| Formula | Space group | Functional | Remark | Lowest ω_opt(Γ) (< 0 if imaginary) [cm-1] |
|---|---|---|---|---|
| TiMo2NbO8 | Cmm2, orthorhombic | PET-OMat-S (machine-learned potential) | doubtful: it relaxed to a cell whose proportions differ from the given one's by over 8% | -227.6 |
| CSi3O8 | Cmmm, orthorhombic | SevenNet-0+D3(BJ) (machine-learned potential) | - | -880.9 |